formula, space group, system, method, remark, result
Ca1 La2 N1 Sb1, P4/mmm, "neutral La antisite on the Ca site, 40-atom simulation cell, with respect to the elemental phases", HSE06 hybrid DFT, doubtful: it includes the strain energy of another functional's geometry, E_f -0.35 eV
Gd1 O4 Sr2, Pbam, -, OFR2, -, magnetic moment per atom 0.86 μB per atom
Ga2Se2Te, I41md, "Hg substituting for Ga, 1 in 16", HISS, -, calculated largest gap near EF 2.361 eV; cell spin magnetic moment 1 μ_B; largest local spin magnetic moment μ_spin 0.293 μ_B
Ta2 Ti2 Zn1(001), Fmmm, film thickness 11.0 Å, HSE06 hybrid DFT, doubtful: it includes the strain energy of another functional's geometry, γ_surf 2.41 J/m2
ordered NbW0.5Mo0.5, F-43m, -, SevenNet-0 (machine-learned potential), -, G_VRH 35.20 GPa; Hill-averaged Young's modulus 100.8 GPa; elastic stiffness constant C11 287.8 GPa; elastic stiffness constant C12 224.9 GPa; elastic stiffness constant C44 37.93 GPa; Poisson's ratio from the Hill-averaged bulk and shear moduli 0.432
Ni3 Rh2, -, "(0001) film, ~10 Å thick ({111} of the parent cubic lattice), outermost Ni replaced by Cu", DFT-LDA, -, E_vac − EF 5.34 eV
CsGdS2, P63/mmc, "neutral Gd vacancy, 32-atom cell", DFT (PBEsol), doubtful, largest local spin magnetic moment μ_spin 6.924 μ_B
Al1 Co1 Cu1 Ru1, F-43m, -, DFT (PBEsol), -, mean atomic volume 12.1 Å³ per atom